ordered Ta<sub>0.2</sub>Nb<sub>0.8</sub>N (P-6m2) was studied in r²SCAN+SOC, where its density of states within about 0.4 eV of the Fermi energy equals 0.111 states/eV per atom.
Within DFT (r2SCAN), TiSn<sub>3</sub>S<sub>4</sub>TeSe<sub>3</sub> (Cm) is found to have a density of states within about 0.4 eV of the Fermi energy of 0.198 states/eV per atom and an E<sub>mix</sub> (ref. TiSn<sub>3</sub>S<sub>4</sub>Te<sub>4</sub> and TiSn<sub>3</sub>S<sub>4</sub>Se<sub>4</sub>, both C2/m) of 2.893 meV/atom.
the (010) ordered In<sub>0.75</sub>Al<sub>0.25</sub>P surface (Cm) (6.2 Å film) was studied in r²SCAN+rVV10, where its valence band maximum below the vacuum level equals 5.60 eV.
Within revPBE+D3(BJ), a two-dimensional crystal of MgSn<sub>2</sub>O<sub>3</sub> (Cmc2<sub>1</sub>) (2 layers) is found to have an electron affinity of 3.54 eV.
Within DFT-LDA, a two-dimensional crystal of carborundum (P-6m2) (2 layers) is found to have a cleavage energy E<sub>cl</sub> of 0.29 J/m2.
Within LDA (VWN), bromine incorporated on the sulfur sublattice (site 2 of 4) in Mo<sub>3</sub>VS<sub>8</sub> (P-6m2) (12.5% Br) (remark: doubtful) is found to have a density of states within about 0.4 eV of the Fermi energy of 0.101 states/eV per atom.
CdMg<sub>3</sub>Zn<sub>2</sub>O<sub>6</sub> (P1) was studied in DFT (PBEsol), where its ΔH<sub>f</sub> equals -2.02 eV/atom.
Within WC, the (110) Ni<sub>2</sub>ZnCu surface (Fm-3m) (6.0 Å film) (remark: doubtful: it includes the strain energy of another functional's geometry) is found to have a surface energy of 1.99 J/m2.